Computed values

LC-ωPBE-D3(BJ)/SMD//B3LYP-D4 with no outer waters run on reaction of [Cu(H2O)4]⁺ with C3H4N2 in water to give [Cu(C3H4N2)(H2O)3]⁺ and H2O, ligand, in any protonation state: pyrazole (remark: the same calculation in ωB97M-V/SMD missed its lab check; the method's mean absolute error on like measurements is 8.8 log units) finished: log10 of the complex formation constant at 25 °C = 6.0